[DFT-HSE06] ErZnAsO (space group P4/nmm) (remark: 4f levels left out): calculated Eg = 1.74 eV
[DFT-r2SCAN] ZrRuIrAl (space group F-43m): mean Bader basin volume V_Bader of Zr = 11.5 Å^3, mean Bader basin volume V_Bader of Ru = 19.9 Å^3, mean Bader basin volume V_Bader of Ir = 24.2 Å^3, mean Bader basin volume V_Bader of Al = 6.3 Å^3